Q: What does DFT-LDA give for RuFe3Y2As2P2 (space group C2, No. 5) (remark: doubtful: it includes the strain energy of another functional's geometry)?
A: The ΔH_mix relative to YRu2AsP (I4mm) and YFe2AsP (I4mm) is 19.07 meV/atom.